Calculated properties

Within HSE06 ΔSCF on r2SCAN+rVV10 geometries, a Hf atom (in Cl3Hf; bonded to 3 Cl, and to N and 2 O of the surface) of the adsorbed product of the step N-H* + HfCl4 → N-HfCl3* + HCl on HfO₂(001) (monoclinic, aminated, 3.8 bridging NH₂ + 3.8 bridging OH per nm²) (coverage 0.95 per nm²) (remark: its lab check passed, but had no case like this; the surface is metastable, as it has a lower form; its calibration, in a metal, may not carry over; the product may have lower forms; less sure for a transition metal in a compound) is found to have a binding energy Eb of the hafnium 4f7/2 level with respect to the vacuum level of the surface without adsorbates (calibrated to one measured line) of 20.95 eV.